Q: What does DFT-r2SCAN give for rhombohedral TlAsF₆ [R3̄, no. 148]?
A: The ρ is 5.39 g/cc, the ΔE vs. competing phases is -176 meV/atom and the energy of cohesion is 3.61 eV per atom.